Sc3AsS2 [P-3m1, #164] / optB86b-vdW (remark: doubtful: it includes the strain energy of another functional's geometry) / heat of formation: -1.88 eV atom⁻¹